Cd3ZnTe3Se (space group R3m); HSE06 (remark: doubtful: it includes the strain energy of another functional's geometry); energy of mixing ΔE<sub>mix</sub> (reference states: Cd<sub>3</sub>ZnSe<sub>4</sub> and Cd<sub>3</sub>ZnTe<sub>4</sub>, both in space group P-43m): 11.85 meV per atom